With r²SCAN, we obtain for orthorhombic Ba13Sr3 (space group Amm2) a number of 5p electrons per barium atom in filled states of 6.0 and a centroid of the occupied Ba 5p PDOS (EF = 0) of -14.71 eV.